formula & symmetry & system & theory & remark & result \\
\hline
Ti$_2$Mo$_2$CN & Imm2 & - & DFT-PBE & - & heat of formation -0.63 eV atom⁻¹ \\
γ′-NbCo$_3$ & - & - & SevenNet-l3i5 (machine-learned potential) & - & V/N 12.2 Å³/atom \\
molybdenum(IV) selenide & - & two-dimensional crystal & PBE+D3(BJ) & - & E$_{vac}$ − E$_{CBM}$ 3.74 eV \\
ordered Sc$_{0.5}$In$_{0.5}$N & P3m1 & 1/1 SL & HSEsol & - & theoretical band gap E$_g$ 2.47 eV \\
GaS & - & sheet & DFT (LDA) & - & theoretical band gap E$_g$ 2.37 eV \\
CdSiSeTe$_2$ & - & two-dimensional crystal, double layer, interlayer rotation 180°, Te at the Si top site & rev-vdW-DF2 & doubtful & E$_{vac}$ − E$_F$ 4.75 eV \\
PdPtGeSi & Pm & 1/1 SL & PET-OMAD-S (machine-learned potential) & - & arithmetic mean of the Voigt and Reuss shear moduli 57.43 GPa; Young's modulus (Voigt–Reuss–Hill average) 153.6 GPa; maximum zone-centre vibrational frequency of the computational cell 360.2 cm^-1; Voigt-Reuss-Hill Poisson ratio ν$_{VRH}$ 0.337; longitudinal sound speed in the polycrystalline material 4.641 km s⁻¹; transverse wave speed c$_T$ in a polycrystalline solid 2.299 km s⁻¹ \\
Cd$_3$ZnS$_2$TeSe & Pm & 1/1 SL & PET-MAD-S 1.6 (machine-learned potential) & - & V/N 26.9 Å³/atom \\
ScBiSe$_2$Te & - & two-dimensional crystal, double layer, 180° relative rotation, Te over a deeper Se site & PBE+D3(BJ) & - & E$_{vac}$ − E$_F$ 6.18 eV \\
MoSTe & - & two-dimensional crystal, double layer, interlayer rotation 180°, S at the Te top site & HSEsol & doubtful & ionisation energy 3.63 eV \\
MoSeTe & - & sheet, two layers, parallel, Te over Mo & PBE+D3(BJ) & doubtful & ionisation energy 5.46 eV \\
CuGaSeS & P-4 & 2 + 2 superlattice & DFT-PBE & - & heat of formation -0.53 eV atom⁻¹ \\
TaMoN$_2$ & P$\bar{6}$m2 & - & DFT-PBEsol & - & V/N 10.3 Å³/atom \\
GeBi$_2$SeTe$_3$ & - & two-dimensional crystal & DFT-PBEsol & doubtful: it includes the strain energy of another functional's geometry & heat of formation -0.18 eV atom⁻¹ \\
ZrSnSe$_2$S$_2$ & Cmm2 & 2/2 SL & DFT-PBEsol & - & average distance from Se to its 3 nearest neighbors 2.656 Å \\
In$_2$MnAlO$_6$ & P$\bar{3}$m1 & 2/2 SL & RPBE & doubtful: it includes the strain energy of another functional's geometry & heat of formation -1.76 eV atom⁻¹ \\
MnNF & Cmmm & - & DFT-PBEsol & - & mass per unit volume 4.736 g/cm³; mean nearest-neighbor separation 1.903 Å; length of lattice vector a 6.107 Å; b-axis lattice constant 6.989 Å; c-axis length 2.889 Å; average distance from Mn to its 6 nearest neighbors 1.961 Å \\
Cd$_2$BiCl & P$\bar{6}$m2 & - & PW91 & doubtful & DOS within ~0.4 eV of E$_F$ 0.250 states/eV per atom \\
Hf$_2$Zr$_2$H$_7$O & Pm & 2/2 SL & DFT-PBE & - & V/N 9.4 Å³/atom \\
ScYInGaN$_4$ & R3m & 1/1 SL & optB88-vdW & - & m$_e$* 0.34 mₑ \\
WMoCSi & P3m1 & - & DFT-r2SCAN & - & DOS within ~0.4 eV of E$_F$ 0.394 states/eV per atom \\
cobaltous chloride & - & two-dimensional crystal, 2L, parallel, top-layer Cl over bottom-layer Co & rev-vdW-DF2 & - & length of lattice vector a 3.475 Å; mean nearest-neighbor separation 2.415 Å; z$_{max}$ − z$_{min}$ of the atomic positions 8.453 Å; interlayer separation d (center to center) 5.762 Å \\
Ga3AlSb2As2 & Amm2 & 1 + 1 superlattice & PET-MAD-S 1.6 (machine-learned potential) & - & V/N 25.8 Å³/atom \\
WMoSe4 & P-6m2 & - & DFT-PBE & - & directionally averaged hole effective mass (harmonic mean) 0.867 mₑ \\
ditungsten nitride & R$\bar{3}$m & - & DFT-PBEsol & - & V/N 11.9 Å³/atom \\
Na2BiSbS3Se & Imm2 & 1 + 1 superlattice & PET-OMAD-S (machine-learned potential) & - & heat of formation -0.68 eV atom⁻¹ \\
lead monoselenide & - & two-dimensional crystal, bilayer, parallel stacking, Pb above a hollow site & rev-vdW-DF2 & - & length of lattice vector a 4.113 Å; mean nearest-neighbor separation 2.827 Å; z$_{max}$ − z$_{min}$ of the atomic positions 5.771 Å; interlayer separation d (center to center) 4.237 Å \\
Bi2SeTe2 & - & sheet, two layers, turned 180°, Te over Se & DFT (LDA) & doubtful & E$_{vac}$ − E$_{CBM}$ 5.41 eV \\
WMoSe2S2 & P-6m2 & 2 + 2 superlattice & rev-vdW-DF2 & - & V/N 19.3 Å³/atom \\
CoNiGeSi & Pm & 1/1 SL & DFT-PBE & - & DOS within ~0.4 eV of E$_F$ 0.427 states/eV per atom \\
Ba2AgAuBi2 & P-6m2 & 1 + 1 superlattice & PET-OMAD-S (machine-learned potential) & - & Debye temperature (elastic) 170.8 K \\
CdMgZn$_2$Se$_2$S$_2$ & P3m1 & 4/4 SL & revPBE & - & m$_e$* 0.14 mₑ \\